First-principles data

According to N12, the (101) surface of La2Zr2O5Te2 (space group I4/mmm) (4.1 Å film) has an ionization energy of 3.9 eV.